Compound	Symmetry	Case	Theory	Remark	Average volume per atom [Å3/atom]
Mo₂Sn₂C	P6₃/mmc, #194	-	PBEsol	-	16.6
Cu2PbGeS2Se2	C2	-	PBEsol	doubtful: it relaxed to a cell whose proportions differ from the given one's by over 8%	21.7
LaV₂B₂	I4/mmm, #139	-	r2SCAN	-	15.5
Pd₅Ni₄	Immm, #71	uniaxial [100] strain of +2%	r2SCAN	-	13.4
RuIrNi₂Al₄	Pmm2, #25	-	r2SCAN	-	12.6
Zr2CoRh	Cmmm	-	BEEF-vdW	-	17.1
Na2PbI4	Imma	Imma order with 46% unlike pairs	HSE06	-	39.7
In₇P₅As₂	I-4m2, #119	(100) biaxial strain, ε = +3%	PET-OMAD-S (machine-learned potential)	-	27.3